Calculated properties

* Fe5Pt in R-3m: DFT (PBEsol) (remark: not the ground state) net magnetic moment μ 2.25 Bohr magnetons per atom
* PuOs2Si2 in I4/mmm, (100) surface, 4.1 Å film: r2SCAN meta-GGA (remark: doubtful) net magnetic moment μ 0.72 Bohr magnetons per atom
* tantalum chromium aluminum carbide (TaCrAlC) in P-6m2, (11-20) slab, 7.4 Å film: HSE12s net magnetic moment μ 0.69 Bohr magnetons per atom
* vanadium hafnium molybdenum oxide (V$_2$HfMoO$_8$) in Cmm2, (010) slab, 10.0 Å film: DFT (PBEsol) net magnetic moment μ 0.28 Bohr magnetons per atom
* Mn-Ga compound MnGa$_{12}$ in Im-3: DFT (PBEsol) net magnetic moment μ 0.03 Bohr magnetons per atom
* cesium sodium titanium fluoride (Cs$_2$NaTiF$_6$) in Fm-3m, (110) slab, 12.3 Å film: HSE06 hybrid DFT net magnetic moment μ 0.10 Bohr magnetons per atom
* RaMnSbF in P4/nmm: HSE03 (remark: not the ground state) net magnetic moment μ 1.21 Bohr magnetons per atom
* Mg-Mn-Ga compound Mg$_6$MnGa$_2$ in P-62m: vdW-DF-cx (remark: not the ground state) net magnetic moment μ 0.34 Bohr magnetons per atom